We ran HSE06 on the (10-11) surface of IrPt3Ni3 [R-3] (11.0 Å film) and found that its computed VBM–CBM gap is 0.00 eV.
We ran HSE06 on NbCu2Al [P4/mmm] and found that its computed VBM–CBM gap is 0.00 eV.
When the Zr6N2O(001) surface [Pnnm] (19.5 Å slab) is calculated with HISS, the computed VBM–CBM gap is 0.00 eV.
When Zr3MoRu2Si3 [Amm2] is calculated with r2SCAN, the computed VBM–CBM gap is 0.00 eV.
We ran HSE06 on the (110) surface of TiRuIrAl [F-43m] (10.7 Å film) and found that its computed VBM–CBM gap is 0.00 eV.
We ran BEEF-vdW on ZrTiPt2Se6Te2 [Cm] and found that its computed VBM–CBM gap is 0.00 eV.
We ran GW (G0W0 from HSE06) on In2TeSe [P-3m1] and found that its computed VBM–CBM gap is 1.20 eV.
When KInBr3 [R3] is calculated with HISS+SOC, the computed VBM–CBM gap is 2.63 eV.
We ran HISS on the InGaPAs(010) surface [Pmm2] (10.2 Å slab) and found that its computed VBM–CBM gap is 1.50 eV.
When the (101) surface of InGa2Sn [P4/nmm] (4.1 Å film) is calculated with HSE06, the computed VBM–CBM gap is 0.00 eV.
We ran HSE06 on the RuCoPbO6(11-20) surface [P312] (5.0 Å slab) and found that its computed VBM–CBM gap is 1.88 eV.
We ran r2SCAN on the KRhF6(11-20) surface [R-3m] (11.3 Å slab) (remark: doubtful: the smearing may have much effect on the result) and found that its computed VBM–CBM gap is 0.16 eV.
When the BaSr4Ca8(110) surface [C2/m] (10.3 Å slab) is calculated with PBEsol, the computed VBM–CBM gap is 0.00 eV.
When the (10-10) surface of MgZn5Se4Te2 [P31m] (6.2 Å film) is calculated with HSE06, the computed VBM–CBM gap is 3.29 eV.
We ran GW (G0W0 from r²SCAN) on a free-standing 2D crystal of TeSe2 [C2] (layer count 5) and found that its computed VBM–CBM gap is 1.84 eV.
We ran HSE06 on Sc4Ni8Pt8Zn3Au [Fmm2] and found that its computed VBM–CBM gap is 0.00 eV.
We ran HSE06 on Sr4SSe3 [Cmmm] and found that its computed VBM–CBM gap is 3.14 eV.
We ran HSE06 on KPtF6 [R-3m] and found that its computed VBM–CBM gap is 0.00 eV.
When the (100) surface of Zr2ZnIn [I4/mmm] (8.7 Å film) is calculated with BEEF-vdW, the computed VBM–CBM gap is 0.00 eV.
When MoSiGe [P3212] is calculated with r2SCAN (remark: doubtful: the gap is so narrow that the bands may be crossed or inverted), the computed VBM–CBM gap is 0.12 eV.
We ran HISS+SOC on the (100) surface of AgIn2AsSe2 [I-4m2] (4.3 Å film) and found that its computed VBM–CBM gap is 1.40 eV.
We ran HISS on the Ba2Ag2AsSb(11-20) surface [P-6m2] (7.0 Å slab) and found that its computed VBM–CBM gap is 0.75 eV.
We ran LDA on a free-standing 2D crystal of BiSF [P3m1] (layer count 2) and found that its computed VBM–CBM gap is 0.98 eV.
We ran r2SCAN on the HC2N3(110) surface [Cmc21] (7.7 Å slab) and found that its computed VBM–CBM gap is 3.38 eV.